DFT results

Within RPBE, an O vacancy near the interface of orthorhombic HfO2(100) on amorphous SiO2 (1.8 Å into the orthorhombic HfO2 from interface 1, total charge 0, reaction: the O vacancy + H2 → 2 H on its cations) (remark: one path at one site in one model; an end point may not be fully relaxed; the path dips below its end; not checked against measurements) is found to have an energy of the final state relative to the neutral site alone and H2 in the gas of -0.58 eV.